First-principles data

compound; case; functional; remark; energy relative to F on the surface [eV]
subsurface interstitial F under the Al-terminated NiAl(100) surface; 1.5 F atoms/nm², most stable site 2.15 to 4.3 Å deep; rev-vdW-DF2; this method missed its lab check on pure metals; 4.80